DFT results

With r²SCAN, we obtain for intermetallic RhPd₂Au (R3̄m) an enthalpy of formation of 0.03 eV atom⁻¹.
Calculations on Y₃MnIn₃Ge₂ (yttrium manganese indium germanide) (P6̄2m) with r²SCAN yield a G of 47.4 GPa, a Young's modulus of 118 GPa, a negative ratio of transverse to axial strain of 0.24, a density of 6.70 g cm⁻³, an inverse volume compressibility of 75.9 GPa and a universal anisotropy index (5G_V/GR + KV/KR − 6) of 0.22.